| Crystal | Symmetry | Functional | Remark | Ga$_{4}$N$_{2}$PAs–Al$_{4}$N$_{2}$PAs mixing energy (I$\bar{4}$2m endmembers as reference) [meV/atom] |
|---|---|---|---|---|
| Al$_{2}$Ga$_{2}$N$_{2}$PAs | Fmm2, #42 | LDA | doubtful: it includes the strain energy of another functional's geometry | -4.962 |